According to DFT (PBE), a (111) film of NiTi2 (about 10 Å thick, with W for the outermost Ti) has a near-Fermi-level density of states (DOS, window half-width ≈ 0.2 eV) of 1.267 states/eV per atom.
According to DFT (r2SCAN), Hf2TiC3 (P-3m1) has a near-Fermi-level density of states (DOS, window half-width ≈ 0.2 eV) of 0.123 states/eV per atom.